Calculated properties

When tin platinum sulfide (SnPtS$_{4}$) (P$\bar{3}$m1) (biaxial ε$_{∥}$ = +1%, (0001) plane) is calculated with LDA (remark: doubtful: the gap is so narrow that the bands may be inverted), the average electron effective mass is 0.37 m0.
We ran optB88-vdW on delafossite CuRhO$_{2}$ (R$\bar{3}$m) (uniaxial strain ∥ [1$\bar{1}$00]: -1.6%) (remark: doubtful) and found that its average electron effective mass is 0.54 m0.